gaseous LaPhCl2, name: dichloro(phenyl)lanthanum by ωB97M-V//ωB97X-D3(BJ) → C 2p share of the orbital emptied by vertical ionization 64 %, La 5d share of the orbital emptied by vertical ionization 13 %, C 2s share of the orbital emptied by vertical ionization 9 %, H 1s share of the orbital emptied by vertical ionization 4 %, share of the orbital emptied by vertical ionization that lies outside the free atoms' occupied shells 4 %, root-mean-square radius of the orbital emptied by vertical ionization 1.7 Å